Computed values

When BeCd4S5 (I-4) (+0.75% biaxial strain in the (001) plane) is calculated with r2SCAN, the me* is 0.19 m0. We ran v2-sregTM on Ag2Sc2Te3Se (Pc) and found that its me* is 1.10 m0. We ran r²SCAN+D3(BJ) on C4H4N8 (P2_1/c) (under 1.5 GPa pressure) and found that its me* is 1.46 m0. When Na3CrH6 (C2/m) (-1.5% equibiaxial strain in (001)) is calculated with mBJ, the me* is 1.73 m0.